## Se-doped GaSb (F-43m, 6.25% of Sb sites substituted, 1.1×10²¹ cm⁻³), periodically arranged neutral impurities, cell dimensions from r2SCAN+rVV10 for the undoped crystal, no spin-orbit interaction
r2SCAN results
remark: the same calculation in HSE06 missed its lab check; the sampled k-points may miss some valleys
rise of the absorption edge (undoped host with as many electrons in jellium): 0.699 eV
optical effective mass (undoped host with as many electrons in jellium): 0.204 m_e
unscreened plasma energy (undoped host with as many electrons in jellium): 2.73 eV

## heavily doped CdTe (F-43m) with 6.25% substitution of Cd by Al ([Al] = 9.0×10²⁰ cm⁻³), periodically arranged neutral impurities, cell dimensions from r2SCAN+rVV10 for the undoped crystal, no spin-orbit interaction
LAK on r2SCAN geometries results
remark: the same calculation in HSE06 missed its lab check; the sampled k-points may miss some valleys
rise of the absorption edge (undoped host with as many electrons in jellium): 1.199 eV
optical effective mass (undoped host with as many electrons in jellium): 0.363 m_e
unscreened plasma energy (undoped host with as many electrons in jellium): 1.85 eV

## GaSb (F-43m) with Si on 6.25% of the Ga sites (1.1×10²¹ cm⁻³), periodic array of neutral dopants, at the undoped r2SCAN+rVV10 lattice, no spin-orbit coupling
LAK on r2SCAN geometries results
remark: the same calculation in HSE06 missed its lab check; the sampled k-points may miss some valleys
rise of the absorption edge (undoped host with as many electrons in jellium): 0.605 eV
optical effective mass (undoped host with as many electrons in jellium): 0.211 m_e
unscreened plasma energy (undoped host with as many electrons in jellium): 2.68 eV

## Cd-doped Ge (Fd-3m, 6.8×10²⁰ cm⁻³, 1.56 at.% substitutional Cd), neutral dopants arranged periodically, fixed undoped r2SCAN cell, without spin-orbit interaction, E_c evaluated at L
HSE06 on r2SCAN geometries results
remark: this method missed its lab check
rise of the absorption edge (undoped host with as many holes in rigid bands): 0.883 eV
optical effective mass (undoped host with as many holes in rigid bands): 0.318 m_e
unscreened plasma energy (undoped host with as many holes in rigid bands): 2.44 eV

## Fd-3m germanium host with magnesium impurities at 3.12% occupancy of the Ge site (1.4×10²¹ cm⁻³), neutral dopants arranged periodically, fixed undoped r2SCAN cell, without spin-orbit interaction, E_c evaluated at L
LAK on r2SCAN geometries results
remark: the same calculation in HSE06 missed its lab check
rise of the absorption edge (undoped host with as many holes in rigid bands): 1.239 eV
optical effective mass (undoped host with as many holes in rigid bands): 0.372 m_e
unscreened plasma energy (undoped host with as many holes in rigid bands): 3.18 eV

## heavily F-doped In2O3 (Ia-3) with 1.04% substitution on the O sublattice (4.8×10²⁰ cm⁻³), periodic dopants in charge state q = 0, undoped lattice parameters from r2SCAN, w/o SOC
LAK on r2SCAN geometries results
remark: the same calculation in HSE06 missed its lab check
rise of the absorption edge (undoped host with as many electrons in rigid bands): 0.821 eV
optical effective mass (undoped host with as many electrons in rigid bands): 0.335 m_e
unscreened plasma energy (undoped host with as many electrons in rigid bands): 1.40 eV

## InN:O (P6₃mc) with [O] = 4.5×10²⁰ cm⁻³ (1.39% of N sites), periodic dopants in charge state q = 0, undoped lattice parameters from r2SCAN, w/o SOC
TASK on r2SCAN geometries results
remark: the same calculation in HSE06 missed its lab check
rise of the absorption edge (undoped host with as many electrons in rigid bands): 1.279 eV
optical effective mass (undoped host with as many electrons in rigid bands): 0.308 m_e
unscreened plasma energy (undoped host with as many electrons in rigid bands): 1.41 eV